Calculated properties

Within r2SCAN, SrLaCu$_3$ (Cmcm) is found to have a DOS at E$_F$ of 0.68 per eV per atom. Ag$_2$InSn$_2$ (P$\bar{1}$) was studied in r2SCAN, where its DOS at E$_F$ equals 0.30 per eV per atom.